Computed values

r²SCAN+rVV10 gives the reaction Se-Se + HBr → Se-Br + H-Se of one molecule with one Se-Se bond in glassy GeSe2 (at one 2.36 Å bond picked as typical, with the attacked Se bonded to 1 Ge and 1 Se, and the leaving Se to 1 Se and 1 Ge at an angle of 101° to the bond, with the molecule beside it, before it reacts) (remark: a learned potential made the glass) a r(Se_attacked···Se_leaving) of 2.36 Å, a Se(attacked)–Br(molecule) distance of 4.14 Å, a distance between the Br of the molecule and the transferred H of 1.45 Å and a distance between the leaving Se and the transferred H of 5.05 Å.

r²SCAN+rVV10 predicts that the reaction Se-Se + H2O → Se-OH + H-Se of one molecule with one Se-Se bond in glassy As2Se3 (at one 2.36 Å bond picked for a low transition state, with the attacked Se bonded to 1 Se and 1 As, and the leaving Se to 1 Se and 1 As at an angle of 99° to the bond, in the product) (remark: a learned potential made the glass) has a r(Se_attacked···Se_leaving) of 3.10 Å, a Se(attacked)–O(molecule) distance of 1.82 Å, a distance between the O of the molecule and the transferred H of 2.47 Å and a distance between the leaving Se and the transferred H of 1.48 Å.